Computed values

HSE06 gives ScTeSe (space group Cm) a ΔE_mix vs. C2/m ScSe2 and C2/m ScTe2 of 28.00 meV per atom.